First-principles data

intermetallic Y3Zn2Ga (P-3m1, trigonal) / PET-MAD-S 1.6 (machine-learned potential) (remark: without LO-TO splitting) / ω_max(Γ): 166 cm^-1
HfZr3CN3 (P4mm) / PET-OMat-S (machine-learned potential) (remark: without LO-TO splitting) / ω_max(Γ): 560 cm^-1
SrCaZn2Si2 (P-3m1) / PBEsol (remark: without LO-TO splitting) / ω_max(Γ): 311 cm^-1
intermetallic MnFe2PdNi2 (P4/mmm, tetragonal) / PBEsol (remark: without LO-TO splitting) / ω_max(Γ): 280 cm^-1